DFT results

- rhombohedral ScCuO2, La-on-Sc substitution (La_{Sc}), 1 in every 13 substituted: DFT-PBEsol substitution energy 1.31 eV
- CuAsO4 (I41md), (110)-oriented surface, 9.0 Å thin film: optB88-vdW surface energy 0.66 J/m2
- La-Au-Zn-In compound LaAuZn2In (I-4m2), Mg-on-In substitution (Mg_{In}), 1 in every 5 substituted: PET-OMat-S (machine-learned potential) substitution energy 0.13 eV
- W-Mo compound WMo11 (Immm), neutral W antisite on the Mo site (W_{Mo}) (site 2 of 5), supercell size: 24 atoms: HSEsol density of states within about 0.4 eV of the Fermi level 0.441 states/eV per atom